[harmonic transition-state theory on r2SCAN+rVV10//rev-vdW-DF2] dissociation of adsorbed Mo(CH3C(O)CHC(CH2)O) into Mo* and CH3C(O)CHC(CH2)O* on Mo(321) (remark: the same calculation in rev-vdW-DF2 missed its lab check on barriers): 200 °C forward rate constant, log10(k/s⁻¹) = 4.2, 300 °C forward rate constant, log10(k/s⁻¹) = 5.6, 400 °C forward rate constant, log10(k/s⁻¹) = 6.7, log10 kb (s⁻¹ per site, unit coverages) at 300 °C = 6.4
[harmonic transition-state theory on rev-vdW-DF2] the reaction CH2NC* + O* → CHNC* + OH* on Ru(0001) (remark: this method missed its lab check on barriers): log10 of the forward rate constant in s⁻¹ at 200 °C, per site at unit coverages = -3.0, log10 of the forward rate constant in s⁻¹ at 300 °C, per site at unit coverages = -0.2, log10 of the forward rate constant in s⁻¹ at 400 °C, per site at unit coverages = 1.7, log10 kb (s⁻¹ per site, unit coverages) at 300 °C = 4.7
[harmonic transition-state theory on rev-vdW-DF2] the reaction HCOOH* → COOH* + H* on Rh(111) precovered with 3.0 CH2CHCH2 per nm², 1.01 nm² cell (remark: this method missed its lab check on clean surfaces' barriers): 200 °C forward rate constant, log10(k/s⁻¹) = 10.6, 300 °C forward rate constant, log10(k/s⁻¹) = 11.0, 400 °C forward rate constant, log10(k/s⁻¹) = 11.3, log10 kb (s⁻¹ per site, unit coverages) at 300 °C = 3.6
[harmonic transition-state theory on rev-vdW-DF2] dissociation of adsorbed CH3N into adsorbed CH3 and an adsorbed N atom on Al-terminated γ-TiAl(110) (remark: this method missed its lab check on barriers): 200 °C forward rate constant, log10(k/s⁻¹) = 2.0, 300 °C forward rate constant, log10(k/s⁻¹) = 3.9, 400 °C forward rate constant, log10(k/s⁻¹) = 5.3